Simulation summary

crystal & symmetry & case & method & remark & defect formation energy with EF halfway between the VBM and CBM [eV] \\
\hline
BiCuW2O8 & P-1 & interstitial O, in the growth that favours it most & r2SCAN with HSE06 band edges & further charges may be stable & 0.50 \\
cubic yttrium(III) borohydride (Y(BH4)3) & No. 226 & substitutional Si on the B site (SiB), host decomposition products as atomic reservoirs & r2SCAN with HSE06 band edges & - & 1.13 \\
BaTiO3 & C2221 & O vacancy, site 4b at 0 0.52 0.25, in the growth that favours it most & r2SCAN with HSE06 band edges & further charges may be stable & -3.34 \\
LiAlSi2O6 & C2/c & Al vacancy, in the growth that favours it most & r2SCAN with HSE06 band edges & - & 2.30 \\